When Mo3Al2B12 (Cmmm) is calculated with DFT-r2SCAN, the cell volume per atom is 9.0 A^3/atom.

We ran r2SCAN+rVV10 on RbSbO3 (Pnn2) and found that its bulk elastic modulus is 94 GPa.

When Ti3Al7 (C2/m) is calculated with DFT-r2SCAN, the cell volume per atom is 15.7 A^3/atom.

We ran DFT-HSE06 on tetragonal MgF2 and found that its calculated minimum vertical gap between the valence and conduction bands is 9.47 eV. When it is measured, the band gap is 12.2 eV.

When La2AuAs4 (Pm) is calculated with DFT-r2SCAN, the ΔHf is -1.01 eV per atom.

When a (0001)-oriented surface of Ti4Pt2C2N (P-3m1) is calculated with DFT-PBEsol, the surface formation energy is 1.23 J/m².

When Zn2Ta2O7 (C2/c) is calculated with a learned potential, on a structure that the potential relaxed and DFT didn't, the volume of the MLFF-optimized structure without DFT optimization is 13.41 A^3/atom, the E_f (MLIP energy and geometry, not DFT-relaxed) is -2.554 eV per atom and the MLIP energy above competing phases (MLIP-relaxed structure, no DFT relaxation) is 93 meV per atom.

We ran DFT-r2SCAN on CuTiSe2 (P2_1/m) and found that its ρ is 5.84 g/cm^3, its formation energy ΔEcp relative to the most competing phases is 118 meV per atom, its atomization energy per atom is 4.26 eV per atom and its Fermi-level density of states is 0.21 per eV per atom.

We ran DFT-r2SCAN on MnOs2 (Cmcm) and found that its maximum local magnetic moment is 2.91 Bohr magnetons, its saturation magnetisation μ_0M_s is 0.00 T, its absolute DOS spin polarization at EF is 0.00 % and its energy change from FM to the most stable non-FM ordering is -172 meV per magnetic atom.

We ran DFT-r2SCAN on α-MoO3 (Pnma) and found that its modulus of elasticity in shear is 38 GPa and its Young's modulus E is 88 GPa.

We ran r2SCAN+rVV10 on a (310)-oriented surface of Mg2CdF6 (Pbcn) and found that its surface formation energy is 0.85 J/m².

When ScPd5Ga2 (I4/mmm) is calculated with DFT-r2SCAN, the total magnetic moment per atom is 0.00 μ_B/atom.

When the neutral V_C defect in W7OsC8 (P-6m2) (under carbon-rich conditions) is calculated with DFT-r2SCAN, the defect formation enthalpy ΔHf is 2.39 eV.

We ran DFT-r2SCAN on a (11-21)-oriented surface of Cu3Be5Fe2O5 (P3m1) and found that its surface formation energy is 1.63 J/m².

When a (331)-oriented surface of Al2Hf2O7 (Fd-3m) is calculated with DFT-PBEsol (remark: perhaps lowered by a distortion), the surface formation energy is 1.00 J/m².

We ran DFT-r2SCAN on the neutral V_N defect in ThHf5N8 (P4_332) (under nitrogen-rich conditions) and found that its defect formation enthalpy ΔHf is 3.63 eV.